Computed values

Q: What does HSE give for the neutral Zr vacancy in TiZr2Ge2 (space group P4/mbm, No. 127) (30-atom simulation cell)?
A: The DOS near EF (about ±0.4 eV) is 0.630 states/eV per atom.

Task: estimate the r²SCAN result for a Ti substitutional on Sc in ScSrSb (space group I4/mmm, No. 139) (1 of 10 replaced) (remark: doubtful: the cells may be in different spin or electronic states, so their differences needn't come from the stated change).
Answer: ΔE_sub -0.50 eV

Q: What does HSE06+D3 give for a nanosheet of BiSeBr (space group P6_3mc, No. 186) (3L)?
A: The cleavage energy Ecl is 0.19 J/m^2.

Q: What does LDA give for the neutral Tl vacancy in Bi2TlCl7 (space group P-1, No. 2) (40-atom cell, chemical potentials of the pure elements) (remark: doubtful: it includes the strain energy of another functional's geometry)?
A: The ΔEf is 3.40 eV.

Q: What does r²SCAN give for the neutral Pt vacancy in PtBa2Si (space group R3m, No. 160) (28-atom simulation cell)?
A: The DOS near EF (about ±0.4 eV) is 0.740 states/eV per atom.

Task: estimate the r²SCAN result for a Re substitutional on Au in A15 AuTa3 (space group Pm-3n, No. 223) (1 of 8 replaced).
Answer: DOS near EF (about ±0.4 eV) 0.960 states/eV per atom

Task: estimate the MS0 result for a Cl substitutional on Se in SnHf4C2Se (space group P-6m2, No. 187) (1 of 4 replaced).
Answer: DOS near EF (about ±0.4 eV) 0.294 states/eV per atom

Task: estimate the HSE result for a (11-20) slab of CuZr4C2N (space group R-3m, No. 166) (8.2 Å thick film) (remark: doubtful: it includes the strain energy of another functional's geometry).
Answer: E_surf 2.50 J/m^2

Task: estimate the r2SCAN+rVV10 result for a (11-20) slab of AlIn3As4 (space group P3m1, No. 156) (10.5 Å thick film).
Answer: theoretical band-gap energy 1.37 eV

Q: What does r2SCAN+D3(BJ)-ATM give for an Al substitutional on Ga (site 3 of 4) in Ga4SeS3 (space group P-6m2, No. 187) (1 of 32 replaced)?
A: The ΔE_sub is -0.55 eV.

Q: What does SG4 give for YPS (space group P4/nmm, No. 129)?
A: The mean atomic volume is 18.5 Å³/atom.

Q: What does LDA give for a neutral Sn vacancy in La6NiSn2 (space group P31m) (27-atom cell, from the pure elements) (remark: doubtful: it includes the strain energy of another functional's geometry)?
A: The ΔEf is 3.12 eV.

Task: estimate the HISS result for a nanosheet of TaHf2SSe5 (remark: doubtful).
Answer: DOS near EF (about ±0.4 eV) 0.270 states/eV per atom

Q: What does PET-MAD-S 1.6 (machine-learned potential) give for the (100) surface of SrCa2Ga2 (space group I4/mmm) (7.3 Å film)?
A: The E_surf is 0.62 J/m^2.

Task: estimate the GGA-PBEsol result for a Ga substitutional on Au in Ag2Au (space group Fddd, No. 70) (1 of 8 replaced) (remark: doubtful).
Answer: ΔE_sub -0.22 eV

Task: estimate the r²SCAN result for a neutral Y-on-La antisite in LaYCo2 (space group Amm2) (28-atom cell, from the pure elements).
Answer: ΔEf -0.35 eV